Sc2Pt3AuSi4 [P-4m2]
functional: r²SCAN
Sc 3d projected DOS at the Fermi level (states/eV per Sc atom): 0.66
Pt 5d projected DOS at the Fermi level (states/eV per Pt atom): 0.19
Au 5d projected DOS at the Fermi level (states/eV per Au atom): 0.13
Si 3p projected DOS at the Fermi level (states/eV per Si atom): 0.25